DFT results

uncovered cubic TaN(100) in a distorted form, reaction Mo(PhEt)2 → C16H19Mo* + H* (by C-H scission, with the H going to the surface's N; Mo(PhEt)2 = bis(ethylbenzene)molybdenum), slab cell with a surface area of 1.54 nm² by r2SCAN+rVV10 (remark: a structure isn't fully relaxed; the ideal slab's distortion is peculiar to this cell) -> length of the new H-N bond in the product 1.03 Å